Simulation summary

We ran r²SCAN on the (001) facet of δ-diyttrium trisulfide and found that its γ<sub>surf</sub> is 0.63 J m-2. We ran r²SCAN on the (110) facet of tetragonal cadmium diphosphide and found that its γ<sub>surf</sub> is 0.66 J m-2. When the (331) facet of sphalerite-type cadmium(II) selenide is calculated with r²SCAN (remark: may be polar), the γ<sub>surf</sub> is 0.53 J m-2. We ran r²SCAN on the (101) surface of Sr3AlHO4 in I4/mcm and found that its γ<sub>surf</sub> is 0.89 J m-2. When the (111) facet of Nb<sub>2</sub>H in #21 is calculated with r²SCAN+rVV10, the γ<sub>surf</sub> is 2.22 J m-2. We ran r²SCAN+U+rVV10 on the (31-1) facet of La<sub>4</sub>SnO<sub>8</sub> in #12 (remark: perhaps lowered by a distortion) and found that its γ<sub>surf</sub> is 0.94 J m-2. When the (211) facet of Tl<sub>3</sub>NbTe<sub>4</sub> in #217 is calculated with r²SCAN+rVV10, the γ<sub>surf</sub> is 0.30 J m-2. When the (001) facet of PdTlAs in #129 is calculated with r²SCAN, the γ<sub>surf</sub> is 0.12 J m-2. When the (001) surface of Bi2AlS4Br in Pm is calculated with r²SCAN+D4 (remark: perhaps lowered by a distortion), the γ<sub>surf</sub> is 0.24 J m-2. When the (110) facet of ZrNbN in #129 is calculated with r²SCAN, the γ<sub>surf</sub> is 1.90 J m-2. We ran r²SCAN on the (001) facet of Ba<sub>8</sub>Sr<sub>8</sub>ThTi<sub>15</sub>O<sub>48</sub> in #44 and found that its γ<sub>surf</sub> is 1.05 J m-2. We ran r²SCAN+rVV10 on the (20-25) surface of SnAs3 in R-3m and found that its γ<sub>surf</sub> is 0.54 J m-2. When the (10-11) facet of Mg<sub>2</sub>IrCu<sub>3</sub> in #166 is calculated with r²SCAN, the γ<sub>surf</sub> is 1.52 J m-2. When the (110) facet of Ti<sub>3</sub>PdO in #140 is calculated with r²SCAN, the γ<sub>surf</sub> is 1.99 J m-2. We ran r²SCAN+rVV10 on the (31-1) facet of Na<sub>3</sub>NbO<sub>4</sub> (trisodium niobate) in #12 (remark: may be polar) and found that its γ<sub>surf</sub> is 1.06 J m-2. When the (111) surface of Ti3AlO in Pm-3m is calculated with r²SCAN, the γ<sub>surf</sub> is 1.67 J m-2. When the (100) facet of Ga<sub>26</sub>SbN<sub>27</sub> in #225 is calculated with r²SCAN, the γ<sub>surf</sub> is 1.04 J m-2. We ran r²SCAN on the (210) facet of Cr<sub>4</sub>Re in #87 and found that its γ<sub>surf</sub> is 2.81 J m-2. When the (2-1-13) facet of CrSe<sub>7</sub>F<sub>48</sub> in #148 (spin-paired calculation) is calculated with r²SCAN+rVV10, the γ<sub>surf</sub> is 0.12 J m-2. We ran r²SCAN on the (102) surface of Mg16ZrSn8Ge7P32 in I-4 and found that its γ<sub>surf</sub> is 0.83 J m-2. We ran r²SCAN on the (112) facet of ordered W<sub>0.5</sub>Mo<sub>0.5</sub> in #65 and found that its γ<sub>surf</sub> is 3.51 J m-2. When the (031) surface of HfTa7Nb8C16 in P-1 is calculated with r²SCAN, the γ<sub>surf</sub> is 1.66 J m-2. We ran r²SCAN+rVV10 on the (011) surface of Ag2HgGeS4 in Pc and found that its γ<sub>surf</sub> is 0.36 J m-2. We ran r²SCAN on the (100) facet of Sc<sub>2</sub>Co<sub>5</sub>B<sub>4</sub> in #55 and found that its γ<sub>surf</sub> is 2.23 J m-2. When the (110) facet of Rb<sub>2</sub>GeSe<sub>3</sub> in #12 is calculated with r²SCAN+rVV10, the γ<sub>surf</sub> is 0.25 J m-2. We ran r²SCAN on the (230) facet of AgCd<sub>2</sub>AlO<sub>4</sub> in #31 (remark: perhaps lowered by a distortion) and found that its γ<sub>surf</sub> is 0.81 J m-2. When the (210) surface of Sc3AuN in Pm-3m is calculated with r²SCAN, the γ<sub>surf</sub> is 1.64 J m-2. We ran r²SCAN+rVV10 on the (111) facet of half-Heusler MgAuSn in #216 and found that its γ<sub>surf</sub> is 1.02 J m-2. We ran PBEsol on the (0001) facet of Ti<sub>2</sub>HgN in #194 and found that its γ<sub>surf</sub> is 1.83 J m-2. We ran r²SCAN on the (11-1) facet of Cu<sub>2</sub>HgSiTe<sub>3</sub>Se in #8 and found that its γ<sub>surf</sub> is 0.35 J m-2. We ran r²SCAN+rVV10 on the (12-1) facet of AgCuGa<sub>2</sub>Te<sub>2</sub>Se<sub>2</sub> in #5 and found that its γ<sub>surf</sub> is 0.47 J m-2. When the (102) facet of AgBS<sub>2</sub> in #122 is calculated with r²SCAN, the γ<sub>surf</sub> is 0.30 J m-2.